Simulation summary

We ran r2SCAN on Sn2P2O7 (space group #109) and found that its computed least direct gap is 4.46 eV.